{"compound": "Sr₂Cu₁₅Zn₂", "space_group": "R3̄m", "method": "r²SCAN", "energy of formation [eV per atom]": 0.0}
{"compound": "CoNi₅As", "space_group": "P4/mmm", "method": "r²SCAN", "energy of formation [eV per atom]": -0.1}
{"compound": "K₃Ce₃NpS₈", "space_group": "R3̄m", "method": "r2SCAN+rVV10", "energy of formation [eV per atom]": -2.1}
{"compound": "Y₂AgIn₂", "space_group": "C2/m", "method": "r²SCAN", "energy of formation [eV per atom]": -0.5}